formula	symmetry	functional	remark	formation energy [eV per atom]	observed
V7Ge	I4/mmm	DFT (PBEsol)	-	-0.14	-
Cs2TaBr4I2	I4/mmm, no. 139	r2SCAN+SOC	-	-1.53	-
MgZnPb4Sn4Te10	Pm, no. 6	DFT (PBEsol)	-	-0.35	-
ordered Sr0.25Ca0.75Mg	P4/mmm, no. 123	LAK	-	-0.05	-
Ca3Ni7SiGe	R3m, no. 160	DFT (PBEsol)	-	-0.39	-
NaRuPb2O6	P21/c	SevenNet-l3i5 (machine-learned potential)	-	-1.08	-
TiMnSb	P4/nmm, no. 129	r2SCAN+rVV10	doubtful: it includes the strain energy of another functional's geometry	-0.25	-
CaPtSi	P213	HSE06 hybrid DFT	-	-1.05	-
ZnSiO3	R3c, no. 161	MS2	doubtful: it includes the strain energy of another functional's geometry	-2.00	ZnSiO3 (phase not stated): formation enthalpy = -1260 kJ/mol (298 K)
NiCu3Al6	P3m1	MS-PBEl	doubtful: it includes the strain energy of another functional's geometry	-0.33	-
Ba2CaRuFe2O9	P-3m1, no. 164	r2SCAN meta-GGA	-	-2.16	-
La3Ni2Ge2	Immm, no. 71	DFT-LDA	doubtful: it includes the strain energy of another functional's geometry	-0.63	-
Au12InSb3	Fmm2, no. 42	r2SCAN meta-GGA	-	0.04	-
Rb5AuO2Te	P4/mmm	OFR2	-	-1.09	-
La2Fe2CSi2	C2/m, no. 12	OFR2	doubtful: it includes the strain energy of another functional's geometry	-0.63	-
ordered Ge0.75Si0.25	P21/m, no. 11	r2SCAN+rVV10	doubtful: it includes the strain energy of another functional's geometry	0.02	-